First-principles data

Crystal & Space group & System & Theory & Remark & Result \\
\hline
As2 Be1 K2 Rb2(11-20) slab & #166 & 14.2-Å-thick slab & DFT (r2SCAN) & - & surface energy 0.32 J m⁻² \\
Al6 Au1 Pd5 & #10 & substitutional In impurity at the Pd site (InPd) (site 2 of 3), 1/20 substitution & OFR2 & - & electronic density of states near the Fermi level (within about 0.4 eV) 0.257 states/eV per atom \\
Hf4 Sc1 Zn5(110) slab & #123 & 9.2-Å-thick slab & r2SCAN+SOC & doubtful: it includes the strain energy of another functional's geometry & surface energy 1.82 J m⁻² \\
scheelite-type barium tungstate & #88 & substitutional Zr impurity at the W site (ZrW), 1/8 substitution & OFR2 & - & total magnetization of the cell 2.003 μB; maximum site-projected spin moment 0.362 μB \\
Cu1 Pt1(001) slab & #141 & 15.2-Å-thick slab & TM & - & theoretical band gap 0.00 eV \\
ScAgAs2 & P4/nmm & (100) surface, 9.6 Å film & hybrid DFT (HSE06) & - & theoretical band gap 0.00 eV \\
Au1 La1 Pb1 & #36 & substitutional Y impurity at the La site (YLa), 1/8 substitution & DFT (PBEsol) & - & unit cell dimension a 4.830 angstrom; cell parameter along the b axis 8.366 angstrom; lattice parameter c 7.733 angstrom; mean distance between the dopant and its 14 nearest neighbours 3.453 angstrom; change in average atomic volume -0.999 % \\
Ca3 Ge2 In3 Ir1 & #189 & - & SCAN+rVV10 & doubtful: it includes the strain energy of another functional's geometry & ΔH$_{f}$ -0.64 eV/atom \\
Pt5 Ti4 Zn1 & #123 & - & DFT (r2SCAN) & - & electronic density of states near the Fermi level (within about 0.2 eV) 0.852 states/eV per atom \\
Rb$_{2}$SbF$_{5}$ (rubidium pentafluoroantimonate) & #63 & (001) face, 13.6-Å-thick slab & DFT (PBEsol) & - & ionization potential (IP) 5.92 eV \\
Ga5 Mn1 Zr1 & #123 & neutral Mn vacancy (VMn), 28 atoms/cell & hybrid DFT (HSE06) & - & electronic density of states near the Fermi level (within about 0.4 eV) 0.285 states/eV per atom; spin polarization near E$_{F}$ 7.98 %; total magnetization of the cell 9.266 μB; maximum site-projected spin moment 3.526 μB \\
Al2 Ga3 N2 P3 & #8 & neutral Ga vacancy (VGa) (site 1 of 3), 30 atoms/cell & mTASK & - & theoretical max. energy gap near E$_{F}$ 0.417 eV; theoretical HOMO-LUMO gap 0.417 eV \\
Pd3 Sr2 & #15 & substitutional Ta impurity at the Sr site (TaSr), 1/12 substitution & DFT (PBEsol) & - & electronic density of states near the Fermi level (within about 0.4 eV) 0.425 states/eV per atom \\
Cs2 F5 Mo1 O1(100) slab & #107 & 9.7-Å-thick slab & DFT (PBEsol) & - & conduction band minimum below the vacuum level 3.46 eV \\
Al4 Ca1 Mg1 & #216 & neutral antisite Mg on the Al sublattice (MgAl), 48-atom cell, chemical potentials of the pure elements & SOGGA & doubtful & E$_{f}$ 0.21 eV \\
Ge1 Ru2 Ti1 & - & (110) film, approximately 8 Å thick, with Pb on the outermost Ge sites & MS-PBEl & - & electronic density of states near the Fermi level (within about 0.2 eV) 0.592 states/eV per atom \\